Co4 Mn1 P1 in No. 156 was studied in r2SCAN, where its mass per unit volume equals 8.09 g cm⁻³, its energy above the convex hull of competing phases equals 152 meV/atom, its cohesive energy equals 4.42 eV atom⁻¹ and its electronic density of states at the Fermi level N(EF) equals 0.65 per eV per atom.
B2 Ba3 O9 W1 in No. 1 was studied in r2SCAN, where its mass per unit volume equals 5.62 g cm⁻³, its energy above the convex hull of competing phases equals 45 meV/atom and its cohesive energy equals 6.36 eV atom⁻¹.
Within r2SCAN, As3 Co2 Fe1 Mn3 in No. 38 is found to have a mass per unit volume of 7.86 g cm⁻³, a cohesive energy of 3.86 eV atom⁻¹ and an electronic density of states at the Fermi level N(EF) of 0.541 per eV per atom.
Within r2SCAN+U, Cr2 O4 Si1 in No. 141 is found to have a mass per unit volume of 3.95 g cm⁻³ and an energy above the convex hull of competing phases of 78 meV/atom.